DFT results

ZnGaInO4 (P2/m), Mg_Zn-V_O, cation-ordered structure, O site coordinated by 3 In + 1 Zn, average distance 2.12 Å, total magnetic moment 1 μB for q = +1 and 0 μB for q = 0, metastable configuration for q = 0
functional: HISS
remark: one charge is never the lowest (negative U); the pair isn't bound at some charges; this method missed its lab check
donor level (+/0) above E_v: 3.24 eV
donor level (+/0) below E_c: 0.80 eV

amorphous SiO2 with 4.1 OH per nm², reaction O-[C5H15N2Si]* + Hf(NMe2)4 → O-Hf(NMe2)3* + [C5H15N2Si]NMe2 (Hf(NMe2)4 = tetrakis(dimethylamido)hafnium) at a full inhibitor layer of tris(dimethylamino)(methyl)silane (bound by SiMe(NMe2)3 + H* → SiC5H15N2* + C2H7N; 1.4 per nm²), less one molecule per cell,, 1.45 nm² cell
functional: r2SCAN+rVV10
remark: one patch of a glass that a learned potential made; the slab has a lower form
QTAIM charge of the reacting O atom at the transition state: -1.69 e
QTAIM charge of the reacting Si atom at the transition state: 3.15 e
QTAIM charge of the reacting Hf atom at the transition state: 2.43 e
QTAIM charge of the reacting N atom at the transition state: -1.24 e

Ti(OiPr)4 adsorbed on amorphous Si3N4 with 4.3 NH2 and 4.3 NH per nm², undissociated, 0.43 molecules/nm²
functional: RPBE-D3//r2SCAN+rVV10
remark: not checked against measurements; partly dissociated, with a bond stretched by over 18%; one small patch, and a learned potential made the glass; the surface is metastable, as it has a lower form; a bond of the surface opens
adsorption energy (negative if bound): -1.44 eV

amorphous HfO2 with 6.7 OH per nm², reaction [C6H13S]* + HfCp(NMe2)3 → NMe2* + [C6H13S]Hf(C5H5)(NMe2)2 (HfCp(NMe2)3 = (cyclopentadienyl)tris(dimethylamido)hafnium) at a full inhibitor layer of hexanethiol (bound by HexSH + OH* → C6H13S* + H2O; 4.2 per nm²), 1.19 nm² cell
functional: HSE06-D3(BJ)//r2SCAN+rVV10
remark: not checked against measurements; in the adsorbed product the ligand only bridges to the surface; one patch of a glass that a learned potential made; other bonds change too
reaction energy before product desorption, relative to the separated reactants: 2.02 eV

amorphous Al2O3, reaction Al-O + H2S → Al-SH + H-O of one molecule with one Al-O bond, at one 1.75 Å bond picked as typical, with the attacked Al bonded to 4 O, and the leaving O to 3 Al at angles of 123° and 132° to the bond, before the molecule comes
functional: r2SCAN+rVV10
remark: a learned potential made the glass
Bader effective charge of the Al being attacked: 2.48 e
leaving O Bader charge: -1.67 e

amorphous indium gallium zinc oxide with an atomic ratio of In:Ga:Zn = 1:3:2, O atom (bonded to 1 In and 2 Ga; 2.88 Å from the defect) at interstitial H (charge -1; as H on metal; nearest metals In at 1.7 Å, Zn at 1.9 Å, Ga at 2.3 Å, Ga at 2.9 Å and In at 3.3 Å)
functional: DFT-r2SCAN
remark: such values missed their lab check; a learned potential made the glass; usually not the lowest form at this charge
¹⁷O quadrupolar coupling constant C_Q: 3.29 MHz
quadrupolar asymmetry: 0.26

F atom adsorbed on the Mo(110) surface
functional: rev-vdW-DF2
remark: this method missed its lab check on binding energies
Gibbs adsorption energy within the harmonic approximation at 200 °C and 10 Pa: -4.17 eV
Gibbs adsorption energy within the harmonic approximation at 300 °C and 10 Pa: -3.96 eV
Gibbs adsorption energy within the harmonic approximation at 400 °C and 10 Pa: -3.75 eV

(3-aminopropyl)triethoxysilane adsorbed on W(110), with half a layer of O in threefold hollows (2×1), coverage 0.59 per nm², intact
functional: r2SCAN+rVV10
shortest bond from adsorbate N to surface W: 2.27 Å
largest change in carbon-nitrogen bond length on adsorption: 0.027 Å
largest change in nitrogen-hydrogen bond length on adsorption: 0.016 Å
largest change in C-C bond length on adsorption: 0.012 Å